Sc8RhPt2 [C2/m]
functional: r²SCAN
mean interband ε″ (800–2500 nm): 30

VTa<sub>2</sub> [Cmcm]
functional: r²SCAN
mean interband ε″ (800–2500 nm): 48

Ag<sub>7</sub>Cu<sub>2</sub> [I4/mmm]
functional: r²SCAN
mean interband ε″ (800–2500 nm): 5.0

Ru<sub>2</sub>SrGeP [I4mm]
functional: r²SCAN
mean interband ε″ (800–2500 nm): 12

GaCuZr [Imm2]
functional: r²SCAN
mean interband ε″ (800–2500 nm): 28

PtSc<sub>2</sub>Sb [Amm2]
functional: r²SCAN
mean interband ε″ (800–2500 nm): 16

CoFeP<sub>2</sub> [P2<sub>1</sub>/m]
functional: r²SCAN
mean interband ε″ (800–2500 nm): 15

GaSc<sub>2</sub>Ge [Amm2]
functional: r²SCAN
mean interband ε″ (800–2500 nm): 21

GaCo<sub>2</sub>Ge<sub>2</sub> [P-3m1]
functional: r²SCAN
mean interband ε″ (800–2500 nm): 22

Bi<sub>2</sub>NiNb<sub>4</sub> [I4/mcm]
functional: r²SCAN
mean interband ε″ (800–2500 nm): 36

Sn<sub>4</sub>Pd<sub>2</sub>La<sub>3</sub> [C2/m]
functional: r²SCAN
mean interband ε″ (800–2500 nm): 24

NiY<sub>2</sub>Ge<sub>4</sub> [Amm2]
functional: r²SCAN
mean interband ε″ (800–2500 nm): 26

InZrHfC [P-3m1]
functional: r²SCAN
mean interband ε″ (800–2500 nm): 21

Mo<sub>5</sub>Ta [P4/mmm]
functional: r²SCAN
mean interband ε″ (800–2500 nm): 30

Bi<sub>2</sub>Sc<sub>2</sub>Ba<sub>2</sub>P [I4/mmm]
functional: r2SCAN+rVV10
mean interband ε″ (800–2500 nm): 8.6

Al<sub>3</sub>Ir<sub>2</sub>NiZr<sub>2</sub>Hf [Amm2]
functional: r²SCAN
mean interband ε″ (800–2500 nm): 31

ZnHfGe [I4/mmm]
functional: r²SCAN
mean interband ε″ (800–2500 nm): 23

DyPtSi [Pnma]
functional: r²SCAN
mean interband ε″ (800–2500 nm): 22

Nb<sub>2</sub>ScSi<sub>2</sub> [P4/mbm]
functional: r²SCAN
mean interband ε″ (800–2500 nm): 19

Sc8InS4 [I4/m]
functional: r²SCAN
mean interband ε″ (800–2500 nm): 35

Sn<sub>3</sub>Ga<sub>4</sub>InBa<sub>2</sub> [P-4m2]
functional: r²SCAN
mean interband ε″ (800–2500 nm): 29

InAgBaGe<sub>2</sub> [I-4m2]
functional: r²SCAN
mean interband ε″ (800–2500 nm): 30

GaMgTe<sub>3</sub> [P2<sub>1</sub>/m]
functional: r2SCAN+rVV10
mean interband ε″ (800–2500 nm): 1.0

SrAu2Sb [Cmcm]
functional: r²SCAN
mean interband ε″ (800–2500 nm): 16

InRhRuSc [Pmmm]
functional: r²SCAN
mean interband ε″ (800–2500 nm): 22

Zn<sub>5</sub>Ni<sub>2</sub> [P4/mbm]
functional: r²SCAN
mean interband ε″ (800–2500 nm): 14

PrMo6Se8 [No. 148]
functional: r²SCAN
mean interband ε″ (800–2500 nm): 3.8

La2Pd2SbP [P-6m2]
functional: r²SCAN
mean interband ε″ (800–2500 nm): 8.1

NiMgBN [P4/nmm]
functional: r²SCAN
mean interband ε″ (800–2500 nm): 13

Sc<sub>8</sub>As<sub>3</sub>Te<sub>4</sub>Se [R-3m]
functional: r²SCAN
mean interband ε″ (800–2500 nm): 8.3

La2Ru3Si5 [Ibam]
functional: r²SCAN
mean interband ε″ (800–2500 nm): 29

SnGa<sub>3</sub>Ag<sub>12</sub> [P4/mmm]
functional: r²SCAN
mean interband ε″ (800–2500 nm): 32